Computed values

compound & symmetry & case & theory & remark & result \\
\hline
MgCdZn3SSe4 & Cm, No. 8 & - & PBEsol & - & longitudinal acoustic velocity (polycrystalline average) 4.331 km/s; S-wave velocity of the polycrystalline material 2.166 km/s; elastic Debye temperature θD 252.6 K \\
Ti4Pt4In2BiSb & I-4 & - & AM05 & - & ΔHf -0.67 eV atom⁻¹ \\
Cu7Si & Fm-3m, No. 225 & - & HSE06 & - & cell volume per atom 11.9 Å³/atom \\
Ru4Ni2Al3Ga3 & I4/mmm, No. 139 & - & PBEsol & - & ΔHf -0.52 eV atom⁻¹ \\
Hf2Ti3MoN6 & P-3m1 & - & PBEsol & - & electronic DOS in a window of about ±0.4 eV centered on the Fermi energy 0.478 states/eV per atom; G_VRH 165.2 GPa; VRH-averaged elastic modulus E 417.6 GPa; C11 494.4 GPa; C12 160.2 GPa; C13 219.3 GPa \\
FeSi-type RuSi & P213 & -0.5% uniaxial strain along [110] & PBEsol & without LO-TO splitting & highest-frequency Γ mode without LO–TO splitting 448 cm⁻¹ \\
Rb2ZrF4Cl2 & C2/m, No. 12 & - & r2SCAN & - & ΔHf -3.21 eV atom⁻¹ \\
PdPtAgGa & I4/mmm, No. 139 & - & r2SCAN+SOC & - & ΔHf -0.44 eV atom⁻¹ \\
Nb3Si5As & C2, No. 5 & in the Nb3Ge5As lattice & LDA & - & calculated band gap Eg 0.00 eV \\
Cs2P2SO5 & Imm2 & +1% biaxial strain in the (001) plane & HISS & - & calculated minimum direct energy gap 6.272 eV \\
TiSn2Se6 & C2/m, No. 12 & - & r2SCAN+D3(BJ) & - & cell volume per atom 25.1 Å³/atom \\
In2AlNSb2 & P3m1, No. 156 & - & PET-OMat-S (machine-learned potential) & - & min. optical phonon freq. at Γ (imag. as negative) 25.84 cm⁻¹ \\